formula, symmetry, system, method, remark, result
In3ZnEr4, #123, -, r2SCAN+rVV10, -, modulus of rigidity (G) 37 GPa; Young's modulus (Y) 95 GPa
PrCoSbH, P4/nmm, (112) surface, r2SCAN meta-GGA, -, surface energy 0.95 J/m2
Ti7ReC16O48, #2, (-111) slab, r2SCAN meta-GGA, -, surface energy 0.50 J/m2
Si2BAs, #122, (111) slab, r2SCAN meta-GGA, may be polar, surface energy 1.62 J/m2